Simulation summary

formula; symmetry; system; functional; remark; energy per atom referenced to the P4/mmm atomic arrangement [meV atom⁻¹]
Fe6PtPd; C2/m; C2/m order; HSE06; doubtful: it includes the strain energy of another functional's geometry; 0.945
HfZrNb2Ga2; P4/nmm, #129; -; rMS-RPBEl; doubtful: it includes the strain energy of another functional's geometry; 0.449
SrCaBi6; Amm2; -; rMS-RPBEl; doubtful: it includes the strain energy of another functional's geometry; -0.216
ScTaPd6; Amm2, #38; -; optPBE-vdW; doubtful: it includes the strain energy of another functional's geometry; -0.772
HfPt6Ag; Cmmm, #65; Cmmm-type ordering; mBEEF; doubtful: it includes the strain energy of another functional's geometry; 29.79
MoTlOF2; Imma, #74; C2/m-type ordering; r2SCAN; doubtful: it includes the strain energy of another functional's geometry; -36.86
HfMn2Ni9; I4/mmm, #139; I4/mmm configuration, 56% heteroatomic pairs; PET-OMat-S (machine-learned potential); -; 9.202
TiAu4Zn3; I41/amd, #141; -; LDA; doubtful: it includes the strain energy of another functional's geometry; 17.16
HfTa2Mn3; I4/mmm, #139; I4/mmm configuration, 67% heteroatomic pairs; r2SCAN; doubtful: it includes the strain energy of another functional's geometry; 2.407
GdZn2SiGe; I4mm, #107; -; MACE-MPA-0 (machine-learned potential); -; 2.439
Y4RuNi3; I4/mmm, #139; I4/mmm configuration, 50% heteroatomic pairs; WC; doubtful: it includes the strain energy of another functional's geometry; 5.249
TaNbAl6; Cmmm, #65; -; HSE06; doubtful: it includes the strain energy of another functional's geometry; -0.260
Ca3PbSe4; Imma, #74; -; revTPSS; doubtful: it includes the strain energy of another functional's geometry; 0.159
HfZr2Zn3; I4/mmm; I4/mmm order with 56% unlike pairs; optPBE-vdW; doubtful: it includes the strain energy of another functional's geometry; 0.128
Ti3Ru2Ir; I4/mmm; I4/mmm order with 67% unlike pairs; LDA; doubtful: it includes the strain energy of another functional's geometry; -5.074
ZrNbZn6; Amm2, #38; -; HSE06; doubtful: it includes the strain energy of another functional's geometry; 1.486
Ti4Mn3Fe; I4/mmm, #139; I4/mmm configuration, 50% heteroatomic pairs; mBEEF; doubtful: it includes the strain energy of another functional's geometry; -1.282
Sc2AsSb; Fd-3m; -; HSE06; doubtful: it includes the strain energy of another functional's geometry; -47.58
KAcCl4; R-3m; -; PBEsol; -; 23.11
HfZr6In; Amm2; -; N12; doubtful: it includes the strain energy of another functional's geometry; 11.01
Ti2RuNi2Si5; P4mm; -; HSE06; doubtful: it includes the strain energy of another functional's geometry; -6.571
Pb4SSeTe2; P4mm, #99; -; LAK; doubtful: it includes the strain energy of another functional's geometry; -20.74
Pd6AlSb; Amm2, #38; -; r2SCAN+SOC; doubtful: it includes the strain energy of another functional's geometry; 2.710
CaPd6Bi; Amm2, #38; -; vdW-DF3-opt2; doubtful: it includes the strain energy of another functional's geometry; -3.488
Cu9In2Ge; I4/mmm, #139; I4/mmm configuration, 67% heteroatomic pairs; HSE06; doubtful: it includes the strain energy of another functional's geometry; 10.49
InZrN2; R-3m, #166; -; MS-B86bl; doubtful: it includes the strain energy of another functional's geometry; 40.20
Ni9ZnSb2; I4/mmm, #139; I4/mmm configuration, 67% heteroatomic pairs; r2SCAN+rVV10; doubtful: it includes the strain energy of another functional's geometry; 7.712
Ti3W2Rh; I4/mmm, #139; I4/mmm configuration, 56% heteroatomic pairs; PBEsol; doubtful; 0.687
Nb4WMo3; I4/mmm, #139; I4/mmm configuration, 42% heteroatomic pairs; OFR2; doubtful: it includes the strain energy of another functional's geometry; 0.819
MgZrPd2; I4mm; -; r2SCAN-L; doubtful: it includes the strain energy of another functional's geometry; 3.183
Fe3AlSiGe; P4/nmm; -; MS2; doubtful: it includes the strain energy of another functional's geometry; -1.350
TaPt6Pb; Amm2; -; HSE06; doubtful: it includes the strain energy of another functional's geometry; 20.64